First-principles data

Calculations on zinc substituting for gallium next to sulfur substituting for arsenic (Zn_{Ga}–S_{As}) in CuAu-type In₀.₅Ga₀.₅As (In and Ga in alternate (001) planes (the real alloy is mostly random), charge 0, atom: As with 1 Ga at 2.46 Å, 1 Zn at 2.46 Å and 2 In at 2.60 Å, 2.5 Å from the defect) with HSE06 ΔSCF on r2SCAN geometries (remark: such values missed their lab check; one k-point can split like atoms by about 0.3 eV) yield an EB(As 3d) − EB(As 3d, perfect crystal) of -0.26 eV.